Calculated properties

## V2WC [Cmcm], +2% uniaxial strain along [100]
r2SCAN meta-GGA results
unit-cell edge length a: 3.085 Å
length of lattice vector b: 8.625 Å
unit cell dimension c: 6.849 Å
density: 10.85 g/cc
mean nearest-neighbour distance: 2.224 Å
shortest V–X distance (X in the first shell): 2.166 Å

## GaInCu2S4 [I-42m], at 4.5 GPa
HSE06 hybrid DFT results
unit-cell edge length a: 5.344 Å
unit cell dimension c: 10.64 Å
density: 4.807 g/cc
mean nearest-neighbour distance: 2.287 Å
shortest Cu–X distance (X in the first shell): 2.275 Å
d_max from Cu to its first coordination shell: 2.275 Å